compound	theory	net energy change from reactants to products [kJ mol⁻¹]	singlet-triplet energy difference of the attacking reactant [kJ mol⁻¹]
the insertion of B(OH) into H3Si-SiH2OH	OrbMol (a learned potential, on PBE0 structures)	-182.78	276.15